Calculated properties

At the RPBE//rev-vdW-DF2 level, surface decomposition of SiCl₂I* to SiClI* + Cl* on the Si termination of Mo₃Si(110) shows an activation energy from the adsorbed reactant of 0.37 eV.
At the PBEsol level, rutile-structured TiO₂ with Ti-site co-substitution of 1 Ga and 1 P per 8-f.u. supercell (lowest arrangement found, stress-free, space group P1, the ideal rutile cell's axes a ≤ b) (remark: not checked against measurements; functionals give different space groups) shows an a-axis length of 4.577 Å, a unit-cell edge length b of 4.579 Å, a unit-cell edge length c of 2.897 Å, a formula unit volume Vfu of 30.35 Å³ and a largest cell-angle deviation Δθ_max from 90° of 1.3 °.
At the PBEsol + transition-state theory with r2SCAN vibrations level, the point defect Rhᵢ in RhSi (rhodium silicide) (space group P2₁3, cubic) (remark: the same calculation in r2SCAN missed its lab check on diffusion in compounds) shows a lg D of the migrating defect, D in cm² s⁻¹, 300 °C of -11.2.
According to rev-vdW-DF2, *HCN → *CH + *N over W(110) (remark: this method missed its lab check) has an activation energy from the adsorbed reactant of 0.97 eV and an energy of the activated complex relative to the reactant in the gas phase of -2.64 eV.
At the r2SCAN+rVV10 with HSE06 band edges level, the point defect Zn_Sb in rhombohedral antimony telluride (with the pure elements as reservoirs) (remark: an unsure finite-size correction; not checked against measurements) shows a defect formation energy with EF halfway between the VBM and CBM of -0.45 eV and a most stable charge state with the Fermi level at midgap of -1 e.
According to harmonic transition-state theory on RPBE//rev-vdW-DF2, the reaction chain-C6* → 2 CCC* on Al/Co-terminated CoAl(110) (chain-C6: a chain of bare carbon atoms) has a base-10 logarithm of the forward reaction rate constant in s⁻¹ at 200 °C of -6.5, a base-10 logarithm of the forward reaction rate constant in s⁻¹ at 300 °C of -3.3 and a base-10 logarithm of the forward reaction rate constant in s⁻¹ at 400 °C of -1.1.
According to B2GP-PLYP-D3(BJ)//ωB97X-D3(BJ), gaseous RuH (name: ruthenium monohydride) (remark: not checked against measurements; a ground state's spin is unsure) has an AIE of 8.19 eV.
At the r2SCAN level, ZrB₂ (zirconium diboride) (space group P6/mmm, hexagonal) (AlB2-type structure, in shear on (10-11) along [-12-10], other stresses relaxed) shows an elastic strain energy per atom at a shear strain of 21% of 323.9 meV atom⁻¹, an elastic strain energy per atom at a shear strain of 24.5% of 421.7 meV atom⁻¹, an elastic strain energy per atom at a shear strain of 26.9% of 491.0 meV atom⁻¹, an elastic strain energy per atom at a shear strain of 28% of 529.7 meV atom⁻¹, an elastic strain energy per atom at a shear strain of 28.9% of 561.8 meV atom⁻¹ and an elastic strain energy per atom at a shear strain of 29.3% of 577.6 meV atom⁻¹.
According to ωB97X-D3(BJ), gaseous InHBr2⁻ (doublet, anion of: dibromohydridoindium) has a zero-point vibrational energy of 0.181 eV.
According to r2SCAN, Sc-site Cl at the [001] symmetric tilt Σ5 (310) boundary in the L1₂ intermetallic Al₃Sc (substituting for Sc 2.4 Å from the boundary plane, one solute atom per 1.06 nm²) (remark: not checked against measurements; the solute relaxes over 1 Å off that site) has an E_seg relative to a substitutional site in bulk Al₃Sc (negative if bound) of -1.49 eV.
According to ωB97M-V//ωB97X-D3(BJ), the gas-phase dissociative ionization e⁻ + iBu → Me2C=CH2⁺ + H + 2 e⁻ (parent molecule: isobutyl radical) (remark: not checked against measurements) has a thermochemical threshold at 0 K of 10.17 eV.
At the ωB97X-D3(BJ) level, gaseous ZnFI⁻ (doublet, anion of: fluoroiodozinc) shows an ω_harm (mode 1 of 3, numbered by increasing wavenumber) of 99 cm^-1, an ω_harm (mode 2 of 3, numbered by increasing wavenumber) of 178 cm^-1 and an ω_harm (mode 3 of 3, numbered by increasing wavenumber) of 492 cm^-1.
At the harmonic transition-state theory on optB88-vdW//rev-vdW-DF2 level, the reaction Ru(acac)3* → Ru(CH3C(O)CC(CH3)O)(acac)2* + H* on Al-terminated RuAl(100) (acac: acetylacetonate) (remark: the same calculation in rev-vdW-DF2 missed its lab check on barriers; close to its periodic image, so may depend on the cell's size; a much lower path may exist) shows a log10 of the backward rate constant in site⁻¹ s⁻¹ at 300 °C and unit coverages of -28.0.
According to r2SCAN, the point defect Pt_Mg in MgO (magnesium oxide) (space group Fm3̄m, cubic) (charge +2) has an off-centre shift of platinum relative to the lattice site of 0.00 Å.
According to scalar-relativistic LDA, an isolated neutral Li–Sc atom pair (lowest electronic state found, classical scattering by the repulsive part of the potential, by centre-of-mass energy) (remark: not checked against measurements) has a σm at 100 eV of 1.62 Å², a σm at 300 eV of 0.751 Å², a σm at 1000 eV of 0.291 Å² and a σm at 3000 eV of 0.0996 Å².
According to a collision-limit estimate on ωB97M-V//PBE0-D3(BJ), the gas-phase reaction GeMe3(NEtMe) → GeMe3 + NEtMe (remark: not checked against measurements) has a log10 k∞ (s⁻¹), upper bound, 200 °C of -14.5, a log10 k∞ (s⁻¹), upper bound, 300 °C of -8.6 and a log10 k∞ (s⁻¹), upper bound, 400 °C of -4.4.